Simulation summary

1. monoclinic HfO2 (space group P21/c), interstitial C, net spin 1 μB at charge +3 and 0 μB at charge +2, in a metastable form at charge +2: HSE06 hybrid DFT (remark: one charge is never the lowest (negative U)) (3+/2+) defect level above the top of the valence band 2.38 eV, (3+/2+) defect level below the bottom of the conduction band 3.34 eV
2. H-passivated Si(100)-2×1 with each dimer atom bonded to one H, reaction butanal → C4H8O(H)* (in which the surface's Si-H bond parts, with what it took from the surface in brackets), in-plane cell area 1.18 nm², pressure of the gas 10 Pa: transition-state theory on rev-vdW-DF2//r2SCAN+rVV10 (remark: this method missed its lab check on sticking probabilities; with estimated vibrations) log₁₀ of the net reaction rate per surface site (s⁻¹) at 150 °C, side reactions ignored -11.2, log₁₀ of the net reaction rate per surface site (s⁻¹) at 250 °C, side reactions ignored -9.2, log₁₀ of the net reaction rate per surface site (s⁻¹) at 350 °C, side reactions ignored -7.9, log₁₀ of the net reaction rate per surface site (s⁻¹) at 450 °C, side reactions ignored -6.9
3. gas-phase oxidative addition Rh(acac)(cod) + NH3 → RhH(acac)(NH2)(cod), acac: acetylacetonate, cod: 1,5-cyclooctadiene: ωB97X-D3(BJ) (remark: a species has a lower, rearranged form) Hirshfeld (stockholder) charge of rhodium in the product 0.46 e
4. gas-phase reaction CH3CH2CH2N(CH3)CH3 → CH3N(CH2)CH3 + C2H5: a collision-limit estimate on CCSD(T)//PBE0-D3(BJ) with Lindemann falloff (remark: not checked against measurements) log10(k_max / s⁻¹) at 300 °C in 100 Pa N₂, with k_max an upper bound on the rate constant -9.9